Computed values

Within DFT-r2SCAN, HfO6Sn2 (#162) (under uniaxial strain of +1.2% in the [0001] direction) (remark: without LO-TO splitting) is found to have an ω_max(Γ) of 721 cm^-1.
Within PET-OMat-S (machine-learned potential), Pt2RhTa3 (#123) (remark: without LO-TO splitting) is found to have an ω_max(Γ) of 183 cm^-1.
Within DFT-PBEsol, Pt3Rb2Te4 (#69) (remark: without LO-TO splitting) is found to have an ω_max(Γ) of 195 cm^-1.
CaGeTe2 (R-3m) (at 2 GPa) was studied in DFT-PBEsol (remark: without LO-TO splitting), where its ω_max(Γ) equals 207 cm^-1.
IrRhZnAl (F-43m) (-2.4% biaxial strain in the (110) plane) was studied in DFT-HSE06 (remark: without LO-TO splitting), where its ω_max(Γ) equals 358 cm^-1.
BiSb3SeTe5 (#6) was studied in r²SCAN+D3(BJ) (remark: without LO-TO splitting), where its ω_max(Γ) equals 173 cm^-1.
CTeZr2 (#194) was studied in DFT-HSE06 (remark: without LO-TO splitting), where its ω_max(Γ) equals 526 cm^-1.
AlO6Pb2Ta (#225) was studied in DFT-r2SCAN (remark: without LO-TO splitting), where its ω_max(Γ) equals 833 cm^-1.
Within DFT-r2SCAN, S2SeZn3 (#157) (remark: without LO-TO splitting) is found to have an ω_max(Γ) of 322 cm^-1.
LiNCO (Cmcm) was studied in DFT-r2SCAN (remark: without LO-TO splitting), where its ω_max(Γ) equals 2230 cm^-1.
Within DFT-HSE06, Ca2IrN2Rh (#47) (remark: without LO-TO splitting) is found to have an ω_max(Γ) of 912 cm^-1.
Within DFT-r2SCAN, ordered Lu2Se2.5S0.5 (#2) (remark: without LO-TO splitting) is found to have an ω_max(Γ) of 271 cm^-1.
Within DFT-PBEsol, AgLaMo2O8 (#82) (at p = 5 GPa) (remark: without LO-TO splitting) is found to have an ω_max(Γ) of 879 cm^-1.
Within DFT-PBEsol, Al3NSb2 (#119) (remark: without LO-TO splitting) is found to have an ω_max(Γ) of 393 cm^-1.
SrOs2O6 (P-31m) (+1.5% biaxial strain in the (0001) plane) was studied in DFT-r2SCAN (remark: without LO-TO splitting), where its ω_max(Γ) equals 677 cm^-1.
Within PET-OMat-S (machine-learned potential), Zn6S3Se2Te (R3m) (remark: without LO-TO splitting) is found to have an ω_max(Γ) of 317 cm^-1.